HSE06 run on interstitial O near the interface of SiO2 on the polar faces of Al0.25Ga0.75N, 0.3 Å into the amorphous SiO2 from interface 2, the N face, (000-1), of Al0.25Ga0.75N against SiO2, bonded to 1 Ga + 1 O + 1 Si at charge +2, bonded to 1 Ga + 1 Si at charge -2 (remark: one site in one model; its depth differs with its charge) finished: net spin moment of the cell at charge -2 = 0.00 μB, shortest interatomic distance from the O atom to a bonded neighbour, Si, charge state -2 = 1.615 Å, atomic charge of O in the intrinsic atomic orbital basis, charge state -2 = -0.89 e
optB88-vdW//rev-vdW-DF2 run on NiCp(NO) adsorbed on Si-terminated NiSi2(111) precovered with 7.8 H per nm², simulation cell of 1.15 nm² in the surface plane (remark: the same calculation in rev-vdW-DF2 missed its lab check on clean surfaces; the layer rearranges into a higher form than its reference, and a lower one may exist) finished: chemisorption or physisorption energy (negative if bound) = -0.60 eV, ΔE_ads relative to the clean surface (positive = weaker adsorption) = 1.11 eV
r2SCAN+rVV10 run on α-cristobalite SiO2(101) with a single-silanol density of 4.9 nm⁻², reaction Zr-O-H* + SiMe3(NMe2) → Zr-O-SiMe3* + HNMe2 (next cycle's ligand exchange; following O-H* + ZrCl4 → O-ZrCl3* + HCl and then O-ZrCl3* + H2O → O-ZrCl2(OH)* + HCl and then O-ZrCl2(OH)* + H2O → O-ZrCl(OH)2* + HCl and then O-ZrCl(OH)2* + H2O → O-Zr(OH)3* + HCl; the grafted Zr is bonded to one O and one OH of the surface), periodic cell with a 1.63 nm² cross section finished: new Si-O bond length in the product = 1.66 Å
ωB97M-V/SMD//B3LYP-D4 with no outer waters run on aqueous conversion of [Cr(C2H6NO)(H2O)4]²⁺ (octahedral, quartet, ligand bound by 1 alcohol O and 1 amine N) to [Cr(C2H7NO)(OH)(H2O)4]²⁺ (octahedral, quartet, ligand bound by 1 alcohol O, protonated at amine N), balanced by liquid water; ligand, in any protonation state: ethanolamine (remark: not checked against measurements) finished: standard-state Gibbs free energy change (25 °C) = 12.8 kJ mol⁻¹